r²SCAN+rVV10 predicts that GeSb4Se7 in P-3m1 has a VRH shear modulus G of 24.43 GPa, a VRH-averaged elastic modulus E of 60.47 GPa, a C11 of 96.74 GPa, a C12 of 26.31 GPa and a C13 of 21.35 GPa.

PET-MAD-S 1.6+D3(BJ) (machine-learned potential) predicts that C6H4Br2O2S in Pc (+2% biaxial strain in the (001) plane, other dimensions held) has a strain energy per atom of 0.657 meV atom⁻¹ and a half-trace of the in-plane stress tensor (compression negative) of 0.359 GPa.

DFT-PBEsol gives ErTiSi in P4/nmm (+1.6% biaxial strain in the (110) plane) (remark: doubtful: the cells may be in different spin or electronic states, so their differences needn't come from the stated change) a total magnetic moment per atom of 0.94 μB/atom.

DFT-PBEsol gives Tl2MgBr2Cl2 in I4/mmm a bulk modulus B_0 of 27 GPa.

DFT-HSE06 predicts that Ti2RuNiBi2 in I-42d (on the lattice of Zr2RuNiBi2) has a bulk modulus B_0 of 87 GPa.

DFT-PBEsol gives GdPdGe in P-62m (remark: without LO-TO splitting) a highest phonon wavenumber at q = 0 (without LO–TO splitting) of 197 cm^-1.

DFT-r2SCAN gives InGaS3 in P61 (-4.5% uniaxial strain along [0001]) a mean atomic volume of 23.4 A^3/atom.

DFT-r2SCAN gives Zn2SbMn3O8 in R-3m (remark: not the ground state) a heat of formation of -1.79 eV atom⁻¹.